formula, symmetry, functional, result
Hg2In3TiCl6, C2/m, HSE06, calculated energy gap 0.00 eV
Li(NH3)I, Cmc21, r²SCAN+rVV10, me* along b 0.36 m_0; electron mass parallel to the c-axis 0.41 m_0; electron effective mass along a 0.43 m_0
Mn6Ga5, C2/m, r2SCAN, mean atoms-in-molecules (AIM) charge on Mn 0.27 e; mean atoms-in-molecules (AIM) charge on Ga -0.32 e
Ca2ZnIn, P4/mmm, r2SCAN, average volume per atom 26.3 Å3/atom